1. PbLaAgSeTe$_{2}$ (No. 63): hybrid DFT (HSE06) theoretical E$_{g}$ 1.62 eV
2. HfZr$_{3}$C$_{4}$ (No. 139): PET-OMAD-S (machine-learned potential) (remark: without LO-TO splitting) maximum zone-center phonon frequency (no LO-TO splitting) 591 cm⁻¹
3. MgZnO$_{2}$ (No. 59): MACE-MPA-0 (machine-learned potential) average volume per atom 9.9 Å^3/atom
4. Cu$_{2}$GaBTe$_{4}$ (No. 82), -1% uniaxial strain parallel to [100]: DFT-PBEsol wavenumber of the lowest-lying optical phonon at the Brillouin zone centre (negative if imaginary) 58.89 cm⁻¹